First-principles data

With r²SCAN, we obtain for Nb$_6$RhAu (space group No. 200) a mean atomic volume of 17.4 Å^3/atom.
With r²SCAN, we obtain for scheelite-type erbium vanadate a calculated density of 6.81 g/cm3 and a decomposition energy ΔE$_d$ (compound minus competing phases) of 22 meV atom⁻¹.
Calculations on Ti$_2$CO$_2$ (space group No. 164) with r²SCAN+rVV10 yield a static k value of 88.6.
With r²SCAN, we obtain for Na$_5$As$_2$H (space group No. 99) a calculated density of 2.50 g/cm3, a decomposition energy ΔE$_d$ (compound minus competing phases) of 21 meV atom⁻¹ and an atomization energy per atom of 2.16 eV per atom.
With r²SCAN+rVV10, we obtain for K$_3$BaBiTe (space group No. 187) a ΔH$_f$ of -1.04 eV per atom.
With r²SCAN+rVV10, we obtain for CsTlF2 (space group R-3m) a calculated density of 6.63 g/cm3, a decomposition energy ΔE$_d$ (compound minus competing phases) of 45 meV atom⁻¹ and an atomization energy per atom of 3.59 eV per atom.
With r²SCAN, we obtain for CaLaIn$_2$ (space group No. 139) a calculated density of 5.74 g/cm3, an atomization energy per atom of 3.32 eV per atom and a DOS at E$_F$ of 0.372 per eV per atom.
Calculations on Cs$_3$TlF$_4$ (space group No. 221) with HSE yield a theoretical smallest direct gap of 5.94 eV.